DFT results

Compound, Space group, Theory, Remark, Magnetic moment per atom [μB per atom]
SrZrSi, I4/mmm, r²SCAN, -, 0.00
La2TiAu4O2, Ccce, r²SCAN, -, 0.00
PtSn3O5, C2/c, r²SCAN+rVV10, -, 0.00
Ti5Ge, Cmmm, r²SCAN, -, 0.00
PdB, P21/m, r²SCAN, -, 0.00
ScFe10Co5Be32, F-43m, r²SCAN, -, 0.65
CaMo4Au2, Cmmm, r²SCAN, -, 0.00
Er2TiS5, I4/mmm, r²SCAN+rVV10, 4f moments left out, 0.00